Calculated properties

We ran rev-vdW-DF2 on the reaction H2O* + O* → 2 OH* on Ni/Si-terminated NiSi(111) precovered with 13.0 O per nm² (cell cross-section 1.16 nm^2) (remark: this method missed its lab check on clean surfaces' barriers; the surface itself rearranges; the layer rearranges into a lower form than its reference; an adsorbed state may be short-lived; the layer has a lower arrangement that the search missed; may include a further rebuilding of the surface; the products may have a lower form, or attract; the top lies below the separated reactants or products) and found that its reverse activation barrier from the separately adsorbed products is -0.94 eV.
We ran r2SCAN+rVV10//rev-vdW-DF2 on CCO* dissociation into CO* and C* on Mo(321) with 18.9 preadsorbed O atoms per nm² (cell cross-section 1.11 nm^2) (remark: the same calculation in rev-vdW-DF2 missed its lab check on clean surfaces' barriers; the surface itself rearranges; the layer rearranges into a higher form than its reference, and a lower one may exist; an adsorbed state may be short-lived; the layer has a lower arrangement that the search missed; counts from the reactant's rearranged layer; may include a further rebuilding of the surface) and found that its reverse activation barrier from the separately adsorbed products is 3.69 eV.